DFT results

[harmonic transition-state theory on r²SCAN+rVV10//rev-vdW-DF2] cleavage of iodine from surface-bound SiClI3, with SiClI2 and I both staying adsorbed, on CoSi2(111) terminated by silicon (remark: the same calculation in rev-vdW-DF2 missed its lab check on barriers): log10 k_fwd (s⁻¹) at 200 °C = 9.1, log10 k_fwd (s⁻¹) at 300 °C = 9.8, log10 k_fwd (s⁻¹) at 400 °C = 10.3, log₁₀(k_−1/s⁻¹), reverse step, per site with θ = 1 for each reacting adsorbate, T = 300 °C = -4.7, common logarithm of the reaction probability per molecule striking the surface from the gas at 300 °C = -2.1
[ωB97M-V//r²SCAN+rVV10] NH2/NH-terminated amorphous Si3N4 (4.3 NH2/nm², 4.3 NH/nm²), reaction Mo(CO)6 → Mo(CO)5* + CO at a full inhibitor layer of butanoic acid (bound by nPrCOOH + NH2* → C4H7O2* + NH3; 4.3 per nm²), simulation cell cross-section 1.16 nm² (remark: not checked against measurements; its edge-sharing tetrahedra may be unusually reactive; one patch of a glass that a learned potential made; the slab has a lower form): ΔETS (vs. separated reactants) = 1.72 eV, Ea from the adsorbed state = 2.31 eV, TS energy on the inhibited surface relative to that on the uninhibited surface, each at its best site = 1.16 eV, energy change of reaction from isolated reactants to adsorbed products = 1.67 eV, overall reaction energy, separated reactants to separated products = 1.48 eV
[B3LYP-D4/C-PCM with no outer waters] [Cu(NH3)4(H2O)2]²⁺(aq), octahedral structure, 2S + 1 = 2: copper–ammonia bond length = 2.055 Å, bond length R(Cu–OH₂) = 2.529 Å
[ωB97M-V//ωB97X-D3(BJ)] gas-phase ion-pair formation e⁻ + Ni(OH)(acac) → Ni(acac)⁺ + OH⁻ + e⁻, acac: acetylacetonato (remark: not checked against measurements): thermochemical threshold Eth(0 K) = 9.07 eV
[r²SCAN+rVV10] FE BaTiO3 (tetragonal, P4mm, (001) orientation) contacted on both sides by TiN(001) electrodes shorted together, 17 cation planes thick, ending in BaO, rock-salt TiN strained to fit the film, abrupt single-domain model (remark: not checked against measurements; the electrode is strained by up to 6.1%; carriers spilled into the film in r2SCAN+rVV10, so barriers and fields reflect a pinned band edge, not the interface): out-of-plane polarisation at the film centre normalised to the bulk value = 107 %
[RPBE//r²SCAN+rVV10] Si(111), with one H on each top Si atom, etch step (*Si)3Si• + HBr(g) → (*Si)3SiBr + H(g) (the dangling bond taking Br from HBr), 1.15 nm² cell (remark: r2SCAN+rVV10 missed its lab check on barriers; semilocal DFT tends to lower or remove radicals' barriers): energy barrier from the adsorbed reactants to the transition state = 0.70 eV, transition state energy ETS referenced to the free reactants = 0.62 eV, ΔE‡_rev (adsorbed products → TS) = 0.05 eV, overall activation energy (maximum energy rise from any state to any later state, desorption included) = 0.70 eV
[optB88-vdW//r²SCAN+rVV10] clean (0001) facet of Ru, reaction [C5H9O2]* + Ru(EtCp)2 → EtCp* + [C5H9O2]Ru(EtCp)* (Ru(EtCp)2 = bis(ethylcyclopentadienyl)ruthenium) at a full inhibitor layer of pivalic acid (bound by tBuCOOH → C5H9O2* + ½ H2; 3.8 per nm²), simulation cell cross-section 1.57 nm² (remark: not checked against measurements; from a constrained structure, not a true saddle): ΔETS (vs. separated reactants) = 4.93 eV, Ea from the adsorbed state = 5.78 eV
[r²SCAN + harmonic transition-state theory] an O vacancy near the interface of Si4O5N2 on Si(001), 4.7 Å into the amorphous Si4O5N2 from interface 1, total charge 0, reaction: among the atoms of Si-Si + H2O, a step that breaks O-H and forms Si-H (remark: one path at one site in one model; a more direct path may be much lower; may include a change elsewhere in the stack; only H's modes are counted, with one too many at the saddle; no tunnelling; not checked against measurements): factor by which the forward reaction is faster with hydrogen than with deuterium at 125 °C = 1.2, factor by which the forward reaction is faster with hydrogen than with deuterium at 400 °C = 1.1, KIE (kH/kD) of the reverse reaction at 125 °C = 0.7, KIE (kH/kD) of the reverse reaction at 400 °C = 0.8
[CCSD(T)//ωB97X-D3(BJ)] gas-phase dissociative ionization e⁻ + SiF2(SMe) → SiF(SMe) + F⁺ + 2 e⁻ (remark: not checked against measurements): thermochemical threshold Eth(0 K) = 21.93 eV
[LAK on r²SCAN geometries] amorphous oxide with a metal composition of In:Ga:Zn = 4:1:1, O atom (neighbours In at 2.06 Å (which has 5 O), In at 2.13 Å (5 O), In at 2.21 Å (5 O), In at 2.45 Å (5 O); 2.4 Å from the defect) at an O vacancy (charge +2; the missing O was bonded to 2 In and 2 Ga; nearest metals Ga at 2.2 Å, In at 2.3 Å, In at 2.5 Å, Ga at 2.8 Å and Zn at 3.3 Å) (remark: such values missed their lab check; a learned potential made the glass; includes a lasting rearrangement of the glass): ¹⁷O quadrupolar coupling constant C_Q = 2.86 MHz, EFG asymmetry parameter η = 0.63
[HSE06 on r²SCAN+rVV10 geometries] rock salt AlN with Cr on 16.7% of the cation sites, stress-free, one quasi-random Al40Cr8N48 cell (remark: the same calculation in r2SCAN+rVV10 missed its lab check; an electronic state is unsure): relative energy with respect to the wurtzite phase = 4.7 meV per formula unit
[B3LYP-D4/C-PCM with no outer waters] aqueous [Ta(C6H4O2)(OH)3(H2O)] complex, distorted octahedral, singlet, ligand bound by 2 phenolic O; ligand, in any protonation state: catecholate: highest vibrational wavenumber in the harmonic approximation = 3829 cm-1
[HSE06 + one-dimensional multiphonon theory] diamond-cubic Ge [Fd-3m], substitutional Ni impurity, total spin moment of 1 μB in the -1 charge state and 2 μB in the -2 charge state (remark: the spin is unsure; other routes probably dominate; such values missed their lab check badly, and real capture can be far faster): electron-capture cross section of the -1 charge state at 300 K, direct multiphonon process = 7.2e-23 cm², electron-capture cross section of the -1 charge state at 450 K, direct multiphonon process = 3.6e-21 cm², electron trapping coefficient at 300 K via direct multiphonon emission, trap charge state -1 prior to capture = 1.8e-15 cm³/s, local Arrhenius activation energy of the electron-capture cross-section σn at about 300 K, trap charge -1 before capture = 0.28 eV
[ωB97X-D3(BJ)] gaseous Ti(NMe2)2⁺, doublet, cation of: bis(dimethylamido)titanium: q_Hirshfeld(Ti) = 0.80 e, Hirshfeld charge per dimethylamido ligand = 0.10 e, Hirshfeld spin population ρ_spin(Ti) = 1.02, integrated Hirshfeld spin density on each dimethylamido ligand = -0.01
[DFT-r2SCAN] amorphous oxide with a metal composition of In:Ga:Zn = 4:2:3, O atom (bonded to 2 In, 1 Ga and 1 Zn at 1.94 to 2.38 Å), sample 4, generated by quenching, no defect introduced (remark: such values missed their lab check; a learned potential made the glass): ¹⁷O quadrupolar coupling constant C_Q = 3.25 MHz, EFG asymmetry parameter η = 0.28
[rev-vdW-DF2//r²SCAN+rVV10] amorphous Al2O3 film surface with an areal OH density of 7.2/nm², reaction O-H* + GaMe3 → O-GaMe2* + CH4 (GaMe3 = trimethylgallium), simulation cell cross-section 1.11 nm² (remark: r2SCAN+rVV10 missed its lab check on barriers; one patch of a glass that a learned potential made; the slab has a lower form): ΔETS (vs. separated reactants) = -0.67 eV